crystal	symmetry	case	theory	work function [eV]
(001) PdHg surface	#198	10.4 Å thin film	r2SCAN+D3(BJ)-ATM+SOC	4.6
(001) YZr4N4 surface	#87	9.1 Å thin film	r²SCAN	2.4
(100) Th2NSbO surface	#119	8.0 Å thin film	r²SCAN	2.9
(10-11) Au3AgSn3 surface	#148	12.9 Å thin film	HISS	4.5